2H-AlN, titanium replacing aluminum neighboring zinc replacing aluminum, charge -1, spin 1/2, about Cs symmetry, nucleus: N with 2 Al at 1.84 Å, 1 Ti at 1.90 Å and 1 Zn at 2.05 Å, 1.9 Å from the atom with the most spin; PBEsol on HSE06 geometries; isotropic part of the nitrogen-14 hyperfine tensor -3.08 MHz; ¹⁴N dipolar HFCC A_dip (A∥ = A_iso + 2A_dip) -0.39 MHz; ¹⁴N nuclear quadrupole coupling constant -1.19 MHz; net spin within the atom's Voronoi cell -0.008 electrons
cubic BN [F4̄3m, no. 216], beryllium replacing boron neighboring magnesium replacing boron, charge -1, spin 1/2, about Cs symmetry, nucleus: N with 3 B at 1.53 to 1.54 Å and 1 Be at 1.67 Å, 2.42 Å from the atom with the most spin; r²SCAN on HSE06 geometries (remark: in a test radical the isotropic part was over 25% off the all-electron value); isotropic part of the nitrogen-14 hyperfine tensor 13.9 MHz; ¹⁴N dipolar HFCC A_dip (A∥ = A_iso + 2A_dip) 7.59 MHz
Si2N2O [Cmc21], B on Si's site next to P on Si's site, charge +1, spin 1/2, about C1 symmetry, nucleus: N with 3 Si at 1.70 to 1.75 Å, 2.74 Å from the atom with the most spin; DFT-HSE06 (remark: not fully relaxed); isotropic part of the nitrogen-14 hyperfine tensor 4.56 MHz; ¹⁴N dipolar HFCC A_dip (A∥ = A_iso + 2A_dip) 2.42 MHz; ¹⁴N nuclear quadrupole coupling constant -2.09 MHz; nuclear quadrupole coupling asymmetry η 0.14; net spin within the atom's Voronoi cell 0.042 electrons; s-projected spin magnetization within the atom's PAW sphere 0.002 electrons
wurtzite GaN [P63mc], Be on Ga's site next to Mg on Ga's site, charge -1, spin 1/2, about C1 symmetry, nucleus: N with 1 Be at 1.83 Å and 3 Ga at 1.94 to 1.96 Å, 2.79 Å from the atom with the most spin; r²SCAN on HSE06 geometries (remark: in a test radical the isotropic part was over 25% off the all-electron value); isotropic part of the nitrogen-14 hyperfine tensor 15.5 MHz; ¹⁴N dipolar HFCC A_dip (A∥ = A_iso + 2A_dip) 6.11 MHz
beta-Si₃N₄ [P6₃/m, no. 176], magnesium replacing silicon neighboring phosphorus replacing silicon, charge 0, spin 1/2, about C1 symmetry, nucleus: N with 1 P at 1.69 Å and 2 Si at 1.78 Å, 2.9 Å from the atom with the most spin; PBEsol on HSE06 geometries; isotropic part of the nitrogen-14 hyperfine tensor 1.81 MHz; ¹⁴N dipolar HFCC A_dip (A∥ = A_iso + 2A_dip) 2.29 MHz; ¹⁴N nuclear quadrupole coupling constant -2.53 MHz; net spin within the atom's Voronoi cell 0.041 electrons
HfO2 [Pca21], N on O's site next to N on O's site, charge +3, spin 1/2, on the O site with 3 Hf at a mean 2.10 Å and the O site with 4 Hf at a mean 2.18 Å, about C1 symmetry, nucleus: N with 1 N at 1.17 Å and 3 Hf at 2.24 to 2.70 Å, part of the defect and with the most spin; DFT-HSE06 (remark: the electron may be partly the host's own); isotropic part of the nitrogen-14 hyperfine tensor 9.64 MHz; ¹⁴N dipolar HFCC A_dip (A∥ = A_iso + 2A_dip) 25.5 MHz; ¹⁴N nuclear quadrupole coupling constant 3.64 MHz; nuclear quadrupole coupling asymmetry η 0.36; net spin within the atom's Voronoi cell 0.471 electrons; s-projected spin magnetization within the atom's PAW sphere 0.009 electrons